{"formula": "InGaZnO4 (amorphous, quench rate = 270 K/ps)", "case": "Zn atom (bonded to 4 O at 1.90 to 2.17 Å), defect-free, quenched sample 7", "xc": "r²SCAN with semicore states", "remark": "such values missed their lab check; a learned potential made the glass", "quadrupole coupling C_Q of ⁶⁷Zn [MHz]": 31.7}
{"formula": "a-In–Ga–Zn–O with cation ratio In:Ga:Zn = 3:1:2", "case": "Zn atom (bonded to 4 O; 2.47 Å from the defect) at interstitial H (charge +1; as a hydroxyl; nearest metals Zn at 2.3 Å, Zn at 2.5 Å, Zn at 2.5 Å, In at 2.6 Å and In at 2.7 Å)", "xc": "r²SCAN", "remark": "such values missed their lab check; a learned potential made the glass", "quadrupole coupling C_Q of ⁶⁷Zn [MHz]": 24.7, "field-gradient asymmetry η": 0.72}
{"formula": "amorphous In-Ga-Zn oxide (In:Ga:Zn = 4:2:3)", "case": "Zn atom (bonded to 4 O; 2.97 Å from the defect) at an O vacancy (charge +2; the missing O was bonded to 1 In, 1 Ga and 1 Zn; nearest metals Zn at 2.1 Å, Ga at 2.4 Å, In at 2.5 Å, In at 3.0 Å and Zn at 3.0 Å)", "xc": "HSE06 on r²SCAN geometries", "remark": "such values missed their lab check; a learned potential made the glass", "quadrupole coupling C_Q of ⁶⁷Zn [MHz]": 27.9}
{"formula": "non-crystalline In-Zn oxide of metal composition In:Zn = 1:5", "case": "Zn atom (bonded to 4 O; 3.68 Å from the defect) at an O vacancy holding two H (charge +2; as one H on metal and a hydroxyl; the missing O was bonded to 1 In and 3 Zn; nearest metals Zn at 1.9 Å, Zn at 2.2 Å, In at 2.3 Å, Zn at 2.8 Å and Zn at 3.1 Å)", "xc": "LAK on r²SCAN geometries", "remark": "such values missed their lab check; a learned potential made the glass", "quadrupole coupling C_Q of ⁶⁷Zn [MHz]": 18.3}
{"formula": "a-In–Ga–Zn–O with cation ratio In:Ga:Zn = 2:1:2", "case": "Zn atom (bonded to 4 O at 1.92 to 2.08 Å), defect-free, quenched sample 2", "xc": "HSE06 on r²SCAN geometries", "remark": "such values missed their lab check; a learned potential made the glass", "quadrupole coupling C_Q of ⁶⁷Zn [MHz]": -17.7}
{"formula": "non-crystalline In-Zn oxide of metal composition In:Zn = 1:1", "case": "Zn atom (bonded to 4 O at 1.95 to 2.04 Å), defect-free, quenched sample 4", "xc": "LAK on r²SCAN geometries", "remark": "such values missed their lab check; a learned potential made the glass", "quadrupole coupling C_Q of ⁶⁷Zn [MHz]": 28.2}
{"formula": "a-In–Ga–Zn–O with cation ratio In:Ga:Zn = 1:1:2", "case": "Zn atom (bonded to 4 O; 3.75 Å from the defect) at interstitial H (charge -1; as a hydroxyl; nearest metals Zn at 2.5 Å, Zn at 2.6 Å, Ga at 2.9 Å, In at 3.4 Å and Ga at 3.5 Å)", "xc": "HSE06 on r²SCAN geometries", "remark": "such values missed their lab check; a learned potential made the glass; metals trap two of the electrons, and in HSE06 such forms are almost never as stable as charge +1", "quadrupole coupling C_Q of ⁶⁷Zn [MHz]": 15.2}
{"formula": "amorphous In-Ga-Zn oxide (In:Ga:Zn = 1:1:4)", "case": "Zn atom (with a share of the trapped electrons; neighbours O at 1.99, 1.99 and 2.17 Å; nearest metal Ga at 2.51 Å; 1.54 Å from the defect) at an O vacancy (charge 0; the missing O was bonded to 1 Ga and 2 Zn; nearest metals Zn at 1.5 Å, Ga at 1.6 Å, Zn at 1.8 Å, Zn at 3.4 Å and In at 3.6 Å)", "xc": "HSE06 on r²SCAN geometries", "remark": "such values missed their lab check; a learned potential made the glass; the sign means little, as η is near 1", "quadrupole coupling C_Q of ⁶⁷Zn [MHz]": 18.6, "field-gradient asymmetry η": 0.97}
{"formula": "a-In–Ga–Zn–O with cation ratio In:Ga:Zn = 4:1:1", "case": "Zn atom (bonded to 4 O at 1.95 to 2.05 Å), defect-free, quenched sample 3", "xc": "r²SCAN with semicore states", "remark": "such values missed their lab check; a learned potential made the glass", "quadrupole coupling C_Q of ⁶⁷Zn [MHz]": 9.4}
{"formula": "a-In–Ga–Zn–O with cation ratio In:Ga:Zn = 5:1:6", "case": "Zn atom (bonded to 4 O; 3.84 Å from the defect) at an O vacancy holding one H (charge +1; as H on metal; the missing O was bonded to 3 In; nearest metals In at 2.1 Å, In at 2.3 Å, In at 2.6 Å, In at 2.9 Å and In at 3.3 Å)", "xc": "LAK on r²SCAN geometries", "remark": "such values missed their lab check; a learned potential made the glass", "quadrupole coupling C_Q of ⁶⁷Zn [MHz]": 16.6}
{"formula": "non-crystalline In-Zn oxide of metal composition In:Zn = 1:3", "case": "Zn atom (bonded to 3 O and 1 H; to 4 O without the defect; 1.68 Å from the defect) at an O vacancy holding one H (charge +1; as H on metal; the missing O was bonded to 1 In and 3 Zn; nearest metals Zn at 1.9 Å, Zn at 1.9 Å, Zn at 2.5 Å, In at 2.7 Å and In at 3.3 Å)", "xc": "HSE06 on r²SCAN geometries", "remark": "such values missed their lab check; a learned potential made the glass; the structure isn't a minimum in HSE06", "quadrupole coupling C_Q of ⁶⁷Zn [MHz]": 16.3}
{"formula": "amorphous In-Ga-Zn oxide (In:Ga:Zn = 3:1:1)", "case": "Zn atom (bonded to 4 O and 1 H; to 4 O without the defect; 1.88 Å from the defect) at an O vacancy holding one H (charge +1; as H on metal; the missing O was bonded to 2 In and 1 Zn; nearest metals In at 1.8 Å, Zn at 1.9 Å, In at 2.1 Å, In at 3.3 Å and Zn at 3.4 Å)", "xc": "LAK on r²SCAN geometries", "remark": "such values missed their lab check; a learned potential made the glass; includes a lasting rearrangement of the glass", "quadrupole coupling C_Q of ⁶⁷Zn [MHz]": 27.9}
{"formula": "a-In–Ga–Zn–O with cation ratio In:Ga:Zn = 2:1:3", "case": "Zn atom (bonded to 4 O at 1.90 to 2.04 Å), defect-free, quenched sample 2", "xc": "HSE06 on r²SCAN geometries", "remark": "such values missed their lab check; a learned potential made the glass", "quadrupole coupling C_Q of ⁶⁷Zn [MHz]": -19.0}
{"formula": "a-In–Ga–Zn–O with cation ratio In:Ga:Zn = 1:3:6", "case": "Zn atom (bonded to 4 O; 3.35 Å from the defect) at an O vacancy (charge +2; the missing O was bonded to 1 Ga and 3 Zn; nearest metals Zn at 2.1 Å, Zn at 2.4 Å, Ga at 2.5 Å, Ga at 2.9 Å and Zn at 3.2 Å)", "xc": "LAK on r²SCAN geometries", "remark": "such values missed their lab check; a learned potential made the glass; the structure isn't a minimum in HSE06; includes a lasting rearrangement of the glass", "quadrupole coupling C_Q of ⁶⁷Zn [MHz]": 29.6}
{"formula": "non-crystalline In-Zn oxide of metal composition In:Zn = 1:2", "case": "Zn atom (bonded to 4 O at 1.94 to 2.13 Å), defect-free, quenched sample 1", "xc": "HSE06 on r²SCAN geometries", "remark": "such values missed their lab check; a learned potential made the glass", "quadrupole coupling C_Q of ⁶⁷Zn [MHz]": 23.5}
{"formula": "non-crystalline Ga-Zn oxide of metal composition Ga:Zn = 1:1", "case": "Zn atom (bonded to 4 O at 1.87 to 1.97 Å), defect-free, quenched sample 1", "xc": "r²SCAN with semicore states", "remark": "such values missed their lab check; a learned potential made the glass", "quadrupole coupling C_Q of ⁶⁷Zn [MHz]": -19.6}
{"formula": "a-In–Ga–Zn–O with cation ratio In:Ga:Zn = 1:3:2", "case": "Zn atom (bonded to 4 O at 1.92 to 2.06 Å) (the higher in coupling of 2 such), defect-free, quenched sample 3", "xc": "HSE06 on r²SCAN geometries", "remark": "such values missed their lab check; a learned potential made the glass", "quadrupole coupling C_Q of ⁶⁷Zn [MHz]": 33.0}
{"formula": "non-crystalline In-Zn oxide of metal composition In:Zn = 5:1", "case": "Zn atom (bonded to 4 O at 1.93 to 2.03 Å), defect-free, quenched sample 1", "xc": "LAK on r²SCAN geometries", "remark": "such values missed their lab check; a learned potential made the glass", "quadrupole coupling C_Q of ⁶⁷Zn [MHz]": 22.1}
{"formula": "a-In–Ga–Zn–O with cation ratio In:Ga:Zn = 2:1:1", "case": "Zn atom (bonded to 4 O; 3.65 Å from the defect) at an O vacancy holding two H (charge 0; as two H on metals; the missing O was bonded to 1 In, 1 Ga and 1 Zn; nearest metals Zn at 1.5 Å, Ga at 2.0 Å, In at 2.2 Å, Ga at 2.8 Å and Zn at 3.7 Å)", "xc": "r²SCAN", "remark": "such values missed their lab check; a learned potential made the glass", "quadrupole coupling C_Q of ⁶⁷Zn [MHz]": -37.1, "field-gradient asymmetry η": 0.57}
{"formula": "non-crystalline Ga-Zn oxide of metal composition Ga:Zn = 1:2", "case": "Zn atom (bonded to 3 O and 1 H; to 4 O without the defect; 1.87 Å from the defect) at an O vacancy holding two H (charge +2; as one H on metal and a hydroxyl; the missing O was bonded to 1 Ga and 3 Zn; nearest metals Ga at 1.9 Å, Zn at 1.9 Å, Zn at 2.1 Å, Zn at 2.8 Å and Zn at 3.3 Å)", "xc": "HSE06 on r²SCAN geometries", "remark": "such values missed their lab check; a learned potential made the glass", "quadrupole coupling C_Q of ⁶⁷Zn [MHz]": 42.1}